Relaxed structures from a DFT study of an In vacancy near the interface of Al2O3 on As-terminated In0.5Ga0.5As(001)

They can include metastable forms and reference structures, such as a clean host or a free molecule. Learned potentials proposed many of the starting structures, and made any amorphous part.

A periodic cell (Al58As56Ga24H4In23O81, charge -1, net moment 2 μB), relaxed in r2SCAN:
246
Lattice="11.849 0 0 0 11.7451 0 -0.5169 -0.4714 31.2563" pbc="T T T"
As 7.922 2.104 0.231
As 4.153 4.792 0.233
As 1.105 1.107 0.297
As 8.133 7.764 0.299
H 5.263 5.821 0.393
As 0.861 6.839 0.576
As 3.511 9.434 0.646
As 10.978 5.012 0.745
As 9.568 9.764 0.659
In 5.805 8.771 1.613
Ga 2.735 11.582 1.579
In 5.731 3.064 1.673
Ga 8.585 0.142 1.864
Ga 9.051 6.049 1.942
Ga 2.668 5.76 1.982
In 11.654 8.776 2.008
As 10.251 1.652 2.909
As 4.13 1.415 3.014
As 1.196 4.093 3.024
As 7.436 4.476 3.123
As 4.206 7.266 3.229
As 7.265 10.251 3.23
As 1.425 10.306 3.317
As 10.142 7.394 3.61
Ga 2.7 2.839 4.546
Ga 8.772 2.817 4.513
In 5.652 0.007 4.646
In 11.518 0.069 4.578
In 11.769 5.649 4.711
In 5.756 5.778 4.7
Ga 2.796 8.738 4.668
Ga 8.635 8.858 4.819
As 1.402 1.376 6.099
As 7.334 1.441 6.069
As 4.114 4.261 6.081
As 10.027 4.293 6.128
As 1.444 7.246 6.131
As 4.125 10.231 6.145
As 7.29 7.297 6.189
As 10.062 10.304 6.182
Ga 2.742 -0.076 7.596
Ga 8.666 -0.011 7.591
In 5.724 2.841 7.585
In 11.667 2.851 7.574
Ga 2.795 5.765 7.558
Ga 8.686 5.799 7.586
In 11.654 8.727 7.569
In 5.705 8.77 7.648
As 1.413 4.33 9.047
As 4.135 1.369 9.08
As 10.059 1.4 9.062
As 7.308 4.34 9.064
As 4.121 7.227 9.055
As 10.046 7.266 9.065
As 1.401 10.182 9.072
As 7.337 10.244 9.08
In 11.644 -0.086 10.526
Ga 2.771 2.861 10.51
Ga 8.703 2.873 10.495
In 11.623 5.758 10.516
Ga 2.754 8.671 10.516
Ga 8.689 8.757 10.537
In 5.744 -0.074 10.581
In 5.696 5.783 10.555
As 1.38 1.426 11.972
As 7.362 1.452 12.008
As 4.12 4.286 12.046
As 10.066 4.259 12.022
As 1.358 7.213 11.989
As 7.303 7.268 11.992
As 4.172 10.097 11.966
As 10.074 10.206 12.032
Ga 2.783 -0.119 13.282
Ga 8.652 5.749 13.388
Ga 8.752 0.016 13.463
In 5.787 2.88 13.543
Ga 2.666 5.714 13.464
In -0.197 8.687 13.494
In -0.181 2.831 13.574
In 5.743 8.684 13.569
As 4.136 1.272 14.773
As 1.427 10.277 14.801
As 4.003 7.157 14.914
As 9.966 7.167 14.867
As 7.41 10.302 14.878
As 7.319 4.451 15.045
As 10.121 1.373 15.126
As 1.381 4.279 15.119
Ga 8.779 8.807 16.304
Ga 2.849 8.89 16.266
In 5.621 -0.178 16.359
Ga 2.781 2.554 16.388
Ga 8.693 2.951 16.455
In 5.508 5.751 16.549
In 11.522 5.804 16.475
In -0.097 -0.209 16.59
As 0.754 7.996 17.489
As 6.588 7.986 17.508
H 8.422 0.345 17.726
As 4.562 3.549 17.722
As 2.114 0.603 17.756
As 7.315 1.384 17.759
As 10.641 9.488 17.914
As 4.68 9.62 17.865
As 9.999 4.506 18.24
H 1.079 7.708 18.942
Al 3.016 3.927 19.429
O 9.604 -0.257 19.743
O 1.413 4.645 19.746
O 6.886 5.875 19.812
Al -0.159 3.731 19.858
Al 6.922 7.821 19.903
O -0.002 1.942 19.962
Al 8.642 5.691 19.969
Al 1.579 1.039 20.061
Al 7.455 1.731 20.193
O 6.948 9.588 20.198
O 4.509 0.322 20.325
O 8.781 7.463 20.403
Al 10.403 1.035 20.498
O 9.132 2.317 20.515
Al 8.336 10.648 20.519
O 2.75 2.464 20.596
O 3.826 5.133 20.562
Al 5.622 10.791 20.612
O 6.072 2.766 20.711
Al 4.477 1.927 20.79
O 7.123 0.146 20.934
Al 5.481 5.719 20.866
Al 2.136 5.809 21.04
O 5.456 7.487 21.075
O 1.164 -0.142 21.269
O 2.641 7.487 21.406
O 11.146 3.854 21.582
O 8.744 4.944 21.601
O 0.39 6.371 21.591
Al 9.866 8.219 21.656
O -0.287 8.877 21.838
O 9.147 9.845 21.872
Al 9.338 3.307 22.007
Al 4.149 8.282 22.013
O 4.735 9.998 22.006
O 10.513 0.717 22.276
O 6.245 5.106 22.395
Al 1.093 7.828 22.39
Al 0.684 10.381 22.365
O 4.387 2.632 22.507
Al 6.168 3.309 22.46
O 1.976 4.729 22.501
O 7.792 2.534 22.628
Al 0.178 4.978 22.627
Al 2.707 3.189 22.833
Al 7.934 5.889 22.921
O 9.334 7.133 22.992
O 1.948 9.363 23.044
Al 9.758 10.819 23.214
Al 11.404 1.809 23.363
O 1.234 2.382 23.365
Al 4.793 10.93 23.572
O 5.892 0.708 23.701
O 10.098 2.977 23.663
O 4.12 7.675 23.714
O 11.439 10.716 23.814
O 8.478 -0.007 23.976
Al 7.471 1.446 23.988
O 3.537 0.457 24.114
O 1.239 7.252 24.081
O 7.124 7.073 24.183
O 6.116 3.108 24.302
O -0.397 5.136 24.319
Al 4.64 1.881 24.434
O 8.316 4.835 24.384
O 6.143 9.972 24.357
O 9.079 9.421 24.523
O 3.233 3.268 24.636
Al 8.843 7.697 24.625
Al 2.589 8.505 24.588
Al 5.436 7.166 24.766
Al 9.964 4.267 24.891
O 3.771 9.912 24.856
Al 7.725 10.428 24.943
O -0.092 1.371 25.064
Al 6.697 4.564 25.116
O 5.166 5.46 25.238
Al 1.487 2.365 25.277
Al 0.84 6.042 25.331
Al -0.124 -0.341 25.416
Al 3.024 -0.35 25.68
O 7.915 1.615 25.778
Al 3.657 4.598 25.8
O 2.497 5.844 25.919
O 9.567 6.941 25.981
Al 5.336 9.817 25.987
O 1.354 10.687 25.976
O 4.971 1.855 26.232
O 2.458 1.256 26.276
O 0.949 3.65 26.305
O 5.394 8.059 26.304
O 2.221 8.352 26.339
O 9.866 3.395 26.418
O 10.303 -0.079 26.475
Al 9.558 1.58 26.553
O 7.112 10.291 26.578
Al 6.567 2.251 26.754
O 6.836 4.019 26.754
O 0.3 6.62 26.911
O 4.418 11.063 26.869
Al 10.622 7.436 27.278
O 11.148 9.151 27.334
O 3.688 3.801 27.386
Al 1.152 9.463 27.374
Al 3.504 2.017 27.52
Al 2.131 6.84 27.563
Al 5.258 7.577 28.038
Al 10.614 10.743 28.012
Al 1.062 3.698 28.058
Al 9.675 3.614 28.234
O 3.903 6.487 28.227
O 9.406 1.849 28.323
Al 7.639 10.045 28.259
O 6.918 1.991 28.422
Al 6.781 4.725 28.377
O 6.608 6.469 28.422
O 8.216 8.467 28.399
O 0.437 11.08 28.434
O 1.861 2.13 28.595
O 1.868 5.179 28.648
Al 4.744 11.199 28.632
O 1.808 8.38 28.69
O 9.041 11.073 28.742
O 11.281 4.115 28.753
O 8.471 4.758 28.83
O 4.745 9.117 28.77
O 4.45 1.305 28.884
Al 3.661 4.835 28.931
O 10.16 6.743 28.878
O 6.524 11.189 29.017
Al 8.309 6.888 29.115
O 2.975 10.984 29.125
Al 8.017 0.789 29.226
Al 1.578 0.432 29.336
O 5.435 4.032 29.255
Al 3.098 9.23 29.573
Al 5.68 2.29 29.709
Al 11.136 5.564 29.817
H 9.561 9.418 30.501

A periodic cell (Al58As56Ga24H4In23O81, charge +1), relaxed in r2SCAN:
246
Lattice="11.849 0 0 0 11.7451 0 -0.5169 -0.4714 31.2563" pbc="T T T"
As 7.987 2.109 0.226
As 4.108 4.658 0.171
As 1.238 7.07 0.223
As 8.097 7.767 0.228
As 0.923 0.834 0.38
H 5.188 5.712 0.362
As 9.631 9.692 0.616
As 3.526 9.5 0.682
As 11.7 2.789 1.466
In 5.711 2.94 1.598
In 5.795 8.809 1.633
Ga 8.593 0.052 1.668
Ga 2.709 11.549 1.708
Ga 2.547 5.753 1.756
In 11.759 8.581 1.796
Ga 8.625 6.236 2.086
As 4.169 1.347 3.045
As 10.257 1.425 3.044
As 1.32 4.042 3.116
As 7.359 4.393 3.1
As 4.173 7.156 3.133
As 7.36 10.235 3.215
As 1.414 10.114 3.291
As 10.205 7.313 3.493
Ga 2.812 2.727 4.617
Ga 8.792 2.868 4.55
Ga 2.834 8.629 4.642
In 11.724 5.584 4.736
In 5.697 5.75 4.704
In 11.681 11.611 4.682
In 5.702 11.665 4.655
Ga 8.7 8.781 4.793
As 7.39 1.388 6.027
As 1.452 1.32 6.133
As 4.136 4.204 6.112
As 1.469 7.152 6.104
As 7.308 7.243 6.144
As 4.149 10.145 6.118
As 10.045 4.24 6.175
As 10.084 10.214 6.201
Ga 8.695 -0.068 7.602
In 5.778 2.782 7.592
In 11.697 2.778 7.621
Ga 2.799 5.701 7.59
Ga 8.676 5.771 7.611
In 11.701 8.641 7.589
In 5.735 8.713 7.646
Ga 2.799 11.59 7.614
As 4.14 7.177 9.046
As 4.179 1.31 9.073
As 10.077 1.335 9.072
As 1.427 4.279 9.068
As 7.326 4.294 9.071
As 10.064 7.214 9.068
As 1.433 10.123 9.069
As 7.352 10.198 9.071
In -0.174 -0.147 10.541
Ga 2.802 2.804 10.518
Ga 8.724 2.826 10.512
In 11.634 5.711 10.548
Ga 2.784 8.62 10.531
Ga 8.709 8.718 10.547
In 5.771 -0.126 10.605
In 5.706 5.739 10.571
As 1.403 1.381 11.97
As 7.378 1.414 12.013
As 4.135 4.239 12.047
As 10.078 4.212 12.034
As 1.377 7.177 11.994
As 7.316 7.232 11.987
As 4.192 10.051 11.977
As 10.09 10.163 12.035
Ga 2.804 -0.157 13.294
Ga 8.663 5.716 13.396
Ga 8.772 -0.016 13.475
Ga 2.68 5.672 13.474
In -0.178 8.654 13.51
In -0.159 2.787 13.588
In 5.803 2.844 13.56
In 5.763 8.642 13.589
As 4.144 1.246 14.782
As 1.437 10.257 14.808
As 4.016 7.115 14.919
As 9.975 7.14 14.864
As 7.421 10.276 14.88
As 7.325 4.427 15.049
As 10.134 1.342 15.136
As 1.391 4.249 15.125
Ga 8.789 8.783 16.308
Ga 2.859 8.86 16.261
In 5.631 -0.202 16.365
Ga 2.787 2.527 16.402
Ga 8.703 2.933 16.462
In 11.529 5.783 16.479
In -0.083 -0.232 16.614
In 5.52 5.725 16.576
As 0.763 7.974 17.487
As 6.591 7.975 17.507
H 8.426 0.331 17.737
As 4.558 3.521 17.75
As 2.125 0.59 17.783
As 7.319 1.369 17.762
As 10.647 9.462 17.92
As 4.671 9.601 17.856
As 9.986 4.51 18.24
H 1.094 7.687 18.938
Al 3.006 3.954 19.44
O 9.607 -0.247 19.744
O 1.404 4.667 19.753
O 6.874 5.898 19.823
Al -0.171 3.751 19.86
Al 6.915 7.848 19.906
O -0.01 1.964 19.966
Al 8.63 5.712 19.969
Al 1.569 1.064 20.079
Al 7.454 1.751 20.192
O 6.935 9.62 20.19
O 4.515 0.356 20.327
O 8.77 7.486 20.404
Al 10.397 1.051 20.5
O 9.125 2.334 20.524
Al 8.331 10.67 20.518
O 3.818 5.164 20.564
Al 5.627 10.828 20.634
O 2.739 2.502 20.656
O 6.084 2.798 20.719
Al 4.487 1.965 20.782
Al 5.472 5.749 20.876
O 7.128 0.173 20.955
Al 2.128 5.843 21.042
O 5.453 7.518 21.087
O 1.141 -0.107 21.287
O 2.634 7.522 21.411
O 11.139 3.871 21.588
O 8.737 4.964 21.602
O 0.382 6.399 21.595
Al 9.846 8.246 21.66
O -0.306 8.903 21.844
O 9.123 9.869 21.885
Al 9.33 3.329 22.013
Al 4.144 8.32 22.011
O 4.737 10.038 22.025
O 10.493 0.736 22.283
O 6.236 5.137 22.411
Al 1.081 7.862 22.381
Al 0.654 10.411 22.369
O 4.401 2.66 22.518
Al 6.171 3.336 22.471
O 1.976 4.763 22.504
Al 0.177 4.998 22.624
O 7.79 2.561 22.652
Al 2.697 3.199 22.761
Al 7.923 5.906 22.918
O 9.292 7.164 22.996
O 1.935 9.406 23.036
Al 9.737 10.849 23.219
Al 11.401 1.84 23.344
O 1.229 2.413 23.335
Al 4.788 10.977 23.588
O 5.886 0.748 23.744
O 10.096 3.003 23.674
O 4.104 7.722 23.722
O 11.414 10.729 23.826
O 8.471 0.015 24.017
Al 7.473 1.472 24.006
O 3.528 0.512 24.133
O 1.235 7.302 24.081
O 7.091 7.065 24.233
O 6.108 3.158 24.325
O -0.402 5.173 24.32
Al 4.629 1.941 24.435
O 8.315 4.863 24.386
O 6.128 10.01 24.387
O 9.059 9.435 24.543
O 3.204 3.297 24.632
Al 8.811 7.714 24.633
Al 2.582 8.566 24.558
Al 5.396 7.189 24.787
Al 9.958 4.299 24.89
O 3.758 9.968 24.865
O -0.075 1.399 25.038
Al 7.715 10.441 24.972
Al 6.683 4.634 25.11
Al 1.499 2.389 25.239
O 5.119 5.485 25.278
Al 0.819 6.096 25.312
Al -0.143 -0.298 25.408
Al 3.013 -0.299 25.687
O 7.909 1.663 25.798
Al 3.61 4.613 25.808
O 2.466 5.881 25.942
O 9.557 6.968 25.987
Al 5.311 9.846 26.005
O 1.339 10.751 25.989
O 2.444 1.299 26.3
O 4.942 1.949 26.262
O 0.93 3.649 26.296
O 5.327 8.085 26.328
O 2.222 8.426 26.316
O 9.864 3.459 26.443
O 10.311 0.003 26.499
Al 9.546 1.648 26.572
O 7.106 10.252 26.613
Al 6.56 2.323 26.746
O 6.843 4.088 26.758
O 0.304 6.7 26.903
O 4.399 11.099 26.903
Al 10.607 7.524 27.254
O 11.151 9.23 27.304
O 3.541 3.841 27.44
Al 1.141 9.539 27.359
Al 3.5 2.032 27.534
Al 2.142 6.971 27.475
Al 1.037 3.625 28.029
Al 10.614 10.803 28.015
Al 5.206 7.599 28.056
O 9.374 1.915 28.345
Al 9.675 3.688 28.26
O 3.826 6.509 28.255
Al 7.67 10.014 28.28
O 6.891 2.016 28.418
Al 6.758 4.816 28.362
O 6.603 6.554 28.425
O 8.373 8.459 28.428
O 0.43 11.124 28.475
O 1.836 2.123 28.651
O 1.664 5.232 28.698
O 1.798 8.449 28.664
O 9.037 11.101 28.742
Al 4.739 11.22 28.664
O 11.294 4.064 28.813
O 8.463 4.859 28.835
O 10.324 6.715 28.836
O 4.705 9.14 28.803
O 4.442 1.335 28.909
Al 3.586 4.867 28.958
O 6.534 11.178 29.03
Al 8.443 6.827 29.065
Al 7.997 0.803 29.188
O 5.424 4.086 29.227
O 2.958 11.045 29.216
Al 1.538 0.471 29.384
Al -0.096 5.708 29.435
Al 3.065 9.275 29.6
Al 5.664 2.35 29.687
H 9.519 9.368 30.431

A periodic cell (Al58As56Ga24H4In23O81, net moment 1 μB), relaxed in r2SCAN:
246
Lattice="11.849 0 0 0 11.7451 0 -0.5169 -0.4714 31.2563" pbc="T T T"
As 7.984 2.101 0.239
As 4.105 4.65 0.174
As 8.204 7.809 0.208
As 0.94 0.786 0.387
H 5.181 5.701 0.399
As 0.427 6.308 0.587
As 9.71 9.742 0.592
As 3.494 9.364 0.656
As 11.715 2.732 1.502
In 5.832 8.717 1.561
Ga 8.611 0.025 1.671
In 5.755 2.936 1.709
Ga 9.155 5.916 1.661
Ga 2.712 11.447 1.69
Ga 2.501 5.691 1.76
In 11.811 8.562 1.786
As 4.151 1.277 3.021
As 10.241 1.386 3.071
As 7.442 4.416 3.078
As 4.166 7.097 3.114
As 1.324 3.966 3.171
As 7.343 10.178 3.176
As 1.434 10.067 3.308
As 10.167 7.292 3.428
Ga 8.728 2.847 4.531
Ga 2.793 2.632 4.633
In 5.71 5.647 4.649
Ga 2.85 8.56 4.648
In 5.706 11.611 4.627
In 11.681 5.599 4.684
Ga 8.677 8.684 4.74
In 11.647 11.543 4.678
As 7.382 1.33 6.029
As 1.427 1.238 6.147
As 4.122 4.148 6.1
As 10.039 4.207 6.147
As 1.461 7.097 6.102
As 7.274 7.181 6.124
As 4.153 10.1 6.115
As 10.043 10.138 6.18
In 5.765 2.734 7.572
In 11.678 2.746 7.592
Ga 2.79 5.645 7.576
Ga 8.666 5.725 7.578
In 11.685 8.595 7.564
In 5.733 8.657 7.632
Ga 2.791 11.529 7.615
Ga 8.686 11.622 7.587
As 4.128 7.132 9.039
As 4.167 1.268 9.07
As 10.065 1.297 9.058
As 1.412 4.231 9.062
As 7.316 4.251 9.057
As 10.048 7.171 9.056
As 1.415 10.069 9.068
As 7.342 10.15 9.069
Ga 2.79 2.764 10.509
Ga 8.713 2.789 10.494
In 11.622 5.673 10.528
Ga 2.771 8.574 10.522
Ga 8.701 8.677 10.534
In 11.665 11.566 10.523
In 5.701 5.699 10.554
In 5.762 11.58 10.591
As 1.39 1.346 11.967
As 7.366 1.381 12.005
As 4.124 4.207 12.041
As 10.065 4.178 12.026
As 1.362 7.136 11.99
As 7.304 7.196 11.982
As 4.176 10.018 11.969
As 10.079 10.134 12.026
Ga 2.794 -0.186 13.289
Ga 8.654 5.685 13.386
Ga 8.762 -0.044 13.463
In 5.794 2.816 13.548
Ga 2.671 5.64 13.468
In -0.187 8.628 13.495
In -0.169 2.76 13.578
In 5.752 8.616 13.576
As 4.133 1.224 14.78
As 1.422 10.231 14.804
As 4.004 7.093 14.914
As 9.963 7.117 14.855
As 7.41 10.253 14.873
As 7.314 4.403 15.045
As 10.121 1.32 15.133
As 1.379 4.221 15.124
Ga 2.849 8.841 16.254
Ga 8.778 8.761 16.298
In 5.625 -0.221 16.36
Ga 2.778 2.503 16.404
Ga 8.69 2.912 16.456
In 11.519 5.767 16.469
In -0.094 -0.25 16.608
In 5.514 5.712 16.568
As 0.749 7.958 17.487
As 6.579 7.966 17.507
H 8.414 0.321 17.754
As 2.108 0.571 17.787
As 7.307 1.359 17.772
As 4.545 3.518 17.75
As 10.633 9.446 17.912
As 4.655 9.588 17.852
As 9.974 4.518 18.247
H 1.071 7.664 18.939
Al 3.001 3.978 19.438
O 9.62 -0.222 19.752
O 1.4 4.695 19.757
O 6.873 5.922 19.831
Al -0.174 3.78 19.866
Al 6.914 7.872 19.905
O -0.01 1.994 19.968
Al 8.629 5.735 19.974
Al 1.566 1.088 20.075
Al 7.453 1.771 20.2
O 6.939 9.648 20.184
O 4.53 0.382 20.328
O 8.77 7.512 20.403
Al 10.4 1.081 20.51
O 9.123 2.358 20.536
Al 8.339 10.695 20.518
O 2.74 2.519 20.624
O 3.817 5.195 20.554
Al 5.638 10.857 20.647
O 6.086 2.819 20.726
Al 4.482 1.994 20.776
Al 5.468 5.779 20.879
O 7.139 0.194 20.971
Al 2.129 5.874 21.039
O 5.453 7.548 21.092
O 1.138 -0.075 21.294
O 2.636 7.552 21.411
O 11.141 3.899 21.596
O 8.733 4.989 21.608
O 0.385 6.426 21.603
Al 9.846 8.272 21.66
O -0.305 8.93 21.843
O 9.126 9.896 21.888
Al 9.328 3.356 22.026
Al 4.144 8.352 22.018
O 4.737 10.069 22.03
O 10.497 0.772 22.294
O 6.228 5.164 22.412
Al 1.084 7.893 22.384
Al 0.652 10.44 22.374
O 4.392 2.695 22.513
Al 6.166 3.363 22.476
O 1.988 4.803 22.507
Al 0.185 5.023 22.631
O 7.787 2.591 22.665
Al 2.707 3.249 22.804
Al 7.915 5.932 22.923
O 9.285 7.192 22.991
O 1.939 9.44 23.034
Al 9.734 10.879 23.225
O 1.229 2.471 23.345
Al 11.406 1.881 23.352
Al 4.782 11.012 23.594
O 10.097 3.041 23.686
O 4.101 7.753 23.727
O 5.882 0.782 23.758
O 11.409 10.749 23.831
O 8.467 0.048 24.019
Al 7.47 1.507 24.023
O 3.525 0.552 24.144
O 1.234 7.346 24.086
O 7.087 7.096 24.231
O 6.098 3.191 24.328
O -0.396 5.204 24.323
O 8.305 4.89 24.39
O 6.122 10.039 24.382
Al 4.631 1.974 24.46
O 9.053 9.464 24.541
O 3.211 3.334 24.65
Al 8.811 7.741 24.629
Al 2.582 8.603 24.569
Al 5.394 7.219 24.794
Al 9.956 4.345 24.904
O 3.757 10.005 24.867
O -0.052 1.417 25.03
Al 7.708 10.472 24.966
Al 6.678 4.659 25.127
Al 1.497 2.417 25.259
O 5.115 5.516 25.292
Al 0.805 6.149 25.318
Al -0.142 -0.275 25.413
Al 3.013 -0.265 25.7
O 7.897 1.696 25.813
Al 3.603 4.649 25.835
O 2.451 5.91 25.948
O 9.582 6.974 25.954
Al 5.312 9.881 26.008
O 1.345 10.775 25.984
O 2.448 1.331 26.318
O 4.939 1.997 26.282
O 0.934 3.675 26.314
O 5.326 8.122 26.327
O 2.238 8.456 26.331
O 9.861 3.492 26.447
O 10.314 0.052 26.499
Al 9.533 1.687 26.595
O 7.1 10.294 26.602
Al 6.557 2.355 26.781
O 6.842 4.12 26.773
O 0.29 6.759 26.897
O 4.401 11.135 26.905
Al 10.574 7.578 27.257
O 11.152 9.279 27.278
Al 1.139 9.564 27.362
O 3.516 3.878 27.469
Al 2.126 6.99 27.492
Al 3.492 2.064 27.566
Al 1.053 3.675 28.048
Al 10.621 10.843 28.013
Al 5.202 7.634 28.057
Al 9.685 3.73 28.273
O 3.83 6.537 28.254
O 8.451 8.487 28.305
Al 7.695 10.034 28.258
O 6.889 2.036 28.444
O 9.374 1.956 28.36
Al 6.776 4.871 28.375
O 6.607 6.609 28.418
O 0.441 11.155 28.467
O 1.836 2.156 28.672
O 1.654 5.322 28.717
O 1.773 8.464 28.678
O 9.041 11.137 28.73
Al 4.744 11.24 28.671
O 11.307 4.112 28.8
O 8.479 4.912 28.827
O 10.347 6.77 28.842
O 4.691 9.174 28.792
O 4.449 1.361 28.924
Al 3.619 4.904 28.99
O 6.541 11.178 29.023
Al 8.457 6.905 29.093
Al 7.992 0.822 29.215
O 5.438 4.126 29.228
O 2.962 11.067 29.23
Al 1.54 0.495 29.407
Al -0.09 5.762 29.443
Al 3.056 9.294 29.606
Al 5.665 2.384 29.725
H 9.618 9.505 30.423

A periodic cell (Al58As56Ga24H4In23O81, charge -1), relaxed in r2SCAN:
246
Lattice="11.849 0 0 0 11.7451 0 -0.5169 -0.4714 31.2563" pbc="T T T"
As 4.141 4.613 0.179
As 8.245 7.906 0.17
As 7.983 2.099 0.253
As 0.935 0.789 0.396
H 5.241 5.639 0.404
As 0.516 6.321 0.588
As 9.753 9.806 0.584
As 3.501 9.331 0.664
Ga 9.298 5.587 1.243
As 11.731 2.743 1.521
In 5.902 8.764 1.466
Ga 8.635 0.04 1.685
Ga 2.681 11.4 1.696
In 5.768 2.892 1.798
Ga 2.564 5.705 1.769
In 11.723 8.498 1.854
As 4.115 1.228 3.031
As 10.246 1.399 3.095
As 7.447 4.4 3.106
As 4.221 7.113 3.102
As 1.341 3.982 3.178
As 7.368 10.172 3.17
As 9.997 7.115 3.273
As 1.409 10.016 3.31
Ga 2.776 2.612 4.635
Ga 8.689 2.836 4.551
In 5.7 5.596 4.641
In 11.627 5.629 4.622
Ga 2.859 8.532 4.633
In 5.707 11.579 4.615
Ga 8.701 8.601 4.676
In 11.639 11.518 4.671
As 7.374 1.289 6.046
As 4.102 4.127 6.11
As 10.044 4.199 6.141
As 1.445 7.071 6.078
As 7.268 7.15 6.112
As 4.151 10.076 6.115
As 1.414 1.212 6.151
As 10.029 10.087 6.15
In 11.683 8.575 7.54
In 5.76 2.713 7.562
In 11.666 2.729 7.579
Ga 2.762 5.621 7.563
Ga 8.664 5.706 7.561
In 5.734 8.624 7.615
Ga 2.788 11.507 7.607
Ga 8.679 11.57 7.573
As 10.055 1.266 9.044
As 4.113 7.11 9.028
As 10.045 7.156 9.05
As 4.159 1.252 9.069
As 1.398 4.207 9.065
As 7.312 4.231 9.051
As 1.408 10.046 9.062
As 7.333 10.116 9.072
Ga 2.782 2.745 10.504
Ga 8.706 2.764 10.479
In 5.692 5.679 10.536
In 11.611 5.655 10.519
Ga 2.764 8.553 10.511
Ga 8.697 8.651 10.528
In 11.659 11.548 10.509
In 5.757 11.559 10.578
As 1.381 1.326 11.966
As 7.359 1.362 12.001
As 4.117 4.192 12.039
As 10.056 4.157 12.019
As 1.355 7.115 11.987
As 7.295 7.174 11.979
As 4.167 10.003 11.964
As 10.073 10.118 12.021
Ga 2.787 11.543 13.286
Ga 8.646 5.664 13.378
Ga 8.756 -0.06 13.455
In 5.789 2.8 13.539
Ga 2.664 5.623 13.464
In -0.194 8.61 13.483
In -0.177 2.746 13.57
In 5.744 8.602 13.564
As 4.128 1.211 14.779
As 9.953 7.101 14.849
As 1.411 10.214 14.799
As 3.995 7.084 14.91
As 7.403 10.24 14.87
As 7.308 4.388 15.044
As 10.111 1.308 15.131
As 1.371 4.205 15.124
Ga 2.841 8.832 16.249
Ga 8.768 8.744 16.291
In 5.62 -0.233 16.358
Ga 2.773 2.489 16.405
Ga 8.68 2.898 16.456
In 11.51 5.756 16.464
In 5.509 5.705 16.558
In -0.104 11.483 16.599
As 0.737 7.949 17.486
As 6.57 7.96 17.509
As 4.538 3.522 17.745
H 8.407 0.315 17.77
As 2.093 0.554 17.782
As 7.298 1.353 17.785
As 10.619 9.435 17.905
As 4.644 9.58 17.851
As 9.968 4.522 18.258
H 1.052 7.649 18.94
Al 3 3.989 19.434
O 9.632 -0.207 19.765
O 1.4 4.71 19.763
O 6.874 5.933 19.839
Al -0.175 3.798 19.878
Al 6.915 7.884 19.907
O -0.01 2.013 19.971
Al 8.63 5.744 19.982
Al 1.561 1.098 20.066
Al 7.455 1.781 20.213
O 6.945 9.662 20.183
O 4.545 0.391 20.334
O 8.771 7.524 20.406
Al 10.405 1.1 20.524
O 3.817 5.209 20.549
Al 8.348 10.707 20.522
O 9.122 2.372 20.552
O 2.743 2.517 20.577
O 6.084 2.825 20.736
Al 5.651 10.871 20.664
Al 4.475 2.005 20.779
Al 5.467 5.793 20.882
O 7.151 0.203 20.988
Al 2.132 5.887 21.041
O 5.453 7.563 21.095
O 1.13 -0.059 21.292
O 2.639 7.566 21.412
O 11.145 3.913 21.612
O 8.731 5.001 21.618
O 0.389 6.437 21.611
Al 9.848 8.283 21.665
O -0.302 8.943 21.84
O 9.13 9.908 21.895
Al 9.327 3.371 22.044
Al 4.144 8.367 22.024
O 4.743 10.083 22.039
O 10.501 0.797 22.31
O 6.222 5.176 22.414
Al 1.088 7.91 22.384
Al 0.652 10.456 22.376
O 4.376 2.717 22.51
Al 6.16 3.374 22.484
O 2 4.829 22.516
Al 0.194 5.036 22.648
O 7.785 2.606 22.679
Al 2.716 3.288 22.863
Al 7.906 5.944 22.931
O 9.281 7.203 22.991
O 1.947 9.459 23.028
Al 9.733 10.892 23.235
Al 11.407 1.91 23.367
O 1.228 2.51 23.363
Al 4.782 11.03 23.604
O 10.098 3.069 23.706
O 4.101 7.767 23.73
O 5.881 0.801 23.76
O 11.408 10.753 23.833
O 8.466 0.06 24.028
Al 7.469 1.521 24.038
O 1.228 7.379 24.089
O 3.526 0.571 24.156
O 7.084 7.117 24.232
O 6.086 3.208 24.33
O -0.39 5.226 24.335
O 8.293 4.904 24.398
O 6.124 10.06 24.387
Al 4.635 1.986 24.486
O 9.054 9.472 24.544
Al 8.815 7.747 24.634
Al 2.582 8.624 24.576
O 3.219 3.351 24.675
Al 5.392 7.233 24.802
Al 9.952 4.383 24.928
O 3.759 10.022 24.869
O -0.036 1.414 25.026
Al 7.711 10.479 24.973
Al 6.669 4.665 25.142
Al 1.494 2.42 25.286
O 5.109 5.531 25.302
Al 0.78 6.205 25.335
Al -0.143 -0.273 25.419
Al 3.017 -0.252 25.714
O 7.891 1.712 25.825
Al 3.594 4.673 25.862
O 9.612 6.96 25.931
O 2.424 5.918 25.954
Al 5.317 9.894 26.017
O 1.352 10.784 25.98
O 2.457 1.34 26.335
O 4.946 2.006 26.297
O 0.924 3.664 26.342
O 5.32 8.137 26.329
O 2.246 8.465 26.335
O 10.317 0.078 26.502
O 9.857 3.511 26.461
Al 9.526 1.709 26.615
O 7.106 10.29 26.606
Al 6.558 2.364 26.814
O 6.839 4.129 26.785
O 0.271 6.807 26.912
O 4.406 11.145 26.912
Al 10.521 7.627 27.285
O 11.16 9.315 27.264
Al 1.143 9.572 27.362
O 3.518 3.889 27.483
Al 2.11 6.997 27.511
Al 3.495 2.074 27.592
Al 10.635 10.87 28.019
Al 1.052 3.685 28.073
Al 5.19 7.65 28.064
O 8.565 8.48 28.185
Al 9.687 3.748 28.296
O 3.829 6.544 28.254
Al 7.732 10.015 28.25
O 9.376 1.972 28.375
Al 6.783 4.907 28.379
O 6.615 6.648 28.401
O 6.891 2.034 28.47
O 0.455 11.178 28.467
O 1.847 2.168 28.692
O 1.656 5.338 28.716
O 1.772 8.482 28.681
O 9.051 11.142 28.728
Al 4.754 11.239 28.684
O 11.311 4.126 28.82
O 8.485 4.945 28.815
O 4.679 9.188 28.792
O 4.463 1.365 28.935
O 10.362 6.784 28.866
Al 3.628 4.914 29.01
O 6.559 11.153 29.018
Al 8.474 6.947 29.103
Al 7.983 0.81 29.241
O 5.451 4.146 29.222
O 2.97 11.079 29.245
Al 1.549 0.505 29.432
Al -0.081 5.781 29.463
Al 3.049 9.306 29.624
Al 5.664 2.404 29.759
H 9.739 9.625 30.45
